CoNb2B2 (Immm) by r²SCAN => mean Bader charge (Nb) 1.22 e, mean Bader charge (Co) -0.41 e, mean Bader charge (B) -1.02 e
Li4Co3V(PO4)4 (Pm) by r2SCAN+U => mean Bader charge (Li) 0.91 e, mean Bader charge (Co) 1.47 e, mean Bader charge (V) 1.58 e, mean Bader charge (P) 3.86 e, mean Bader charge (O) -1.57 e
C8H20AlNO (P-1) by r2SCAN+rVV10 => mean Bader charge (N) -0.55 e, mean Bader charge (H) 0.01 e, mean Bader charge (Al) 2.44 e, mean Bader charge (C) -0.11 e, mean Bader charge (O) -1.16 e
monoclinic TaLaO4 by r²SCAN => mean Bader charge (La) 2.22 e, mean Bader charge (Ta) 3.03 e, mean Bader charge (O) -1.31 e
PdCaBa3 (Pm-3m) by r²SCAN => mean Bader charge (Ba) 0.92 e, mean Bader charge (Ca) -1.10 e, mean Bader charge (Pd) -1.66 e
MnLi2OF3 (P41) by r2SCAN+U => mean Bader charge (Li) 0.91 e, mean Bader charge (Mn) 1.89 e, mean Bader charge (O) -1.20 e, mean Bader charge (F) -0.84 e
Ba2Au2HgH6 (C2/m) by r²SCAN => mean Bader charge (Ba) 1.47 e, mean Bader charge (Au) -0.34 e, mean Bader charge (Hg) -0.11 e, mean Bader charge (H) -0.36 e
TaW3 (Cmmm) by r²SCAN => mean Bader charge (Ta) 0.48 e, mean Bader charge (W) -0.16 e
SnSc2YB (P4/mmm) by r²SCAN => mean Bader charge (Y) 1.59 e, mean Bader charge (Sc) 1.51 e, mean Bader charge (Sn) -2.12 e, mean Bader charge (B) -2.49 e
Rh3Cu4 (I4/mmm) by r²SCAN => mean Bader charge (Rh) -0.13 e, mean Bader charge (Cu) 0.10 e
Cr2AlSe4 (Fd-3m) by r²SCAN => mean Bader charge (Al) 2.16 e, mean Bader charge (Cr) 1.22 e, mean Bader charge (Se) -1.15 e
Mn2Ba4O7 (Cmce) by r2SCAN+U => mean Bader charge (Ba) 1.52 e, mean Bader charge (Mn) 1.68 e, mean Bader charge (O) -1.35 e
AuPd2Mg (Fm-3m) by r²SCAN => mean Bader charge (Mg) 1.61 e, mean Bader charge (Pd) -0.55 e, mean Bader charge (Au) -0.51 e
ZrAuGaSn (Pmmm) by r²SCAN => mean Bader charge (Zr) 1.40 e, mean Bader charge (Au) -1.07 e, mean Bader charge (Ga) -0.25 e, mean Bader charge (Sn) -0.09 e
K2Li4SbAs (Pmm2) by r²SCAN => mean Bader charge (K) 0.74 e, mean Bader charge (Li) 0.85 e, mean Bader charge (Sb) -2.44 e, mean Bader charge (As) -2.46 e
ZrBeSi (P63/mmc) by r²SCAN => mean Bader charge (Zr) 1.50 e, mean Bader charge (Be) 1.23 e, mean Bader charge (Si) -2.72 e
Mo7Hf (Im-3m) by r²SCAN => mean Bader charge (Hf) 1.16 e, mean Bader charge (Mo) -0.17 e
RbTl2MgF5 (Immm) by r²SCAN => mean Bader charge (Rb) 0.90 e, mean Bader charge (Tl) 0.83 e, mean Bader charge (Mg) 1.79 e, mean Bader charge (F) -0.87 e
TaSnF7 (P21/m) by r²SCAN => mean Bader charge (Sn) 1.73 e, mean Bader charge (Ta) 3.28 e, mean Bader charge (F) -0.72 e
C14H24F4N4Ti (P-1) by r2SCAN+rVV10 => mean Bader charge (N) -1.34 e, mean Bader charge (H) 0.06 e, mean Bader charge (Ti) 2.41 e, mean Bader charge (C) 0.31 e, mean Bader charge (F) -0.71 e
WScB4 (P6/mmm) by r²SCAN => mean Bader charge (Sc) 1.51 e, mean Bader charge (W) 1.19 e, mean Bader charge (B) -0.68 e
LaPSe (Pnma) by r2SCAN+rVV10 => mean Bader charge (La) 1.77 e, mean Bader charge (P) -0.57 e, mean Bader charge (Se) -1.20 e
Al4Y4O11 (Pm) by r²SCAN => mean Bader charge (Y) 2.16 e, mean Bader charge (Al) 2.31 e, mean Bader charge (O) -1.62 e
BaAuScTe3 (C2/m) by r2SCAN+rVV10 => mean Bader charge (Ba) 1.37 e, mean Bader charge (Au) -0.30 e, mean Bader charge (Sc) 1.70 e, mean Bader charge (Te) -0.92 e
Os2Cs4OCl10 (Pbca) by r2SCAN+rVV10 => mean Bader charge (Cs) 0.87 e, mean Bader charge (Os) 1.62 e, mean Bader charge (O) -0.82 e, mean Bader charge (Cl) -0.59 e
Ga4Sc2La3 (C2/m) by r²SCAN => mean Bader charge (La) 1.27 e, mean Bader charge (Sc) 1.31 e, mean Bader charge (Ga) -1.61 e
RhY6Se5 (C2/m) by r²SCAN => mean Bader charge (Y) 1.73 e, mean Bader charge (Rh) -2.65 e, mean Bader charge (Se) -1.54 e
Ba3B2N4 (P212121) by r²SCAN => mean Bader charge (Ba) 1.50 e, mean Bader charge (B) 2.05 e, mean Bader charge (N) -2.15 e
BaN2 (C2/c) by r²SCAN => mean Bader charge (Ba) 1.40 e, mean Bader charge (N) -0.70 e
Ba2AcNpO6 (P21/c) by r2SCAN+U => mean Bader charge (Ba) 1.57 e, mean Bader charge (Ac) 2.24 e, mean Bader charge (Np) 2.66 e, mean Bader charge (O) -1.34 e
Cs2CeP2O8 (P-3m1) by r²SCAN => mean Bader charge (Cs) 0.90 e, mean Bader charge (Ce) 2.56 e, mean Bader charge (P) 3.86 e, mean Bader charge (O) -1.51 e
Zn2TaMg (P4/mmm) by r²SCAN => mean Bader charge (Mg) 1.53 e, mean Bader charge (Ta) 0.54 e, mean Bader charge (Zn) -1.04 e